{"formula": "α-quartz SiO2(0001) slab at a geminal hydroxyl coverage of 9.7 OH/nm²", "case": "etch step (*O)SiF3 + HF(g) + MeOH(g) → *OH + CH3OH(g) + SiF4(g) (HF breaking the last Si-O back bond, with MeOH as the proton's relay; once the site has reacted with 1 HF), cell area 1.44 nm²", "xc": "HSE06-D3(BJ)//r2SCAN+rVV10 with a ωB97M-V cluster correction", "remark": "r2SCAN+rVV10 missed its lab check on barriers", "activation barrier (from the adsorbed state) [eV]": 1.24, "transition-state energy (relative to the separated reactants) [eV]": -0.03, "reverse barrier (from the adsorbed products) [eV]": 0.73, "overall barrier (largest rise from any state to a later one, desorption included) [eV]": 1.24}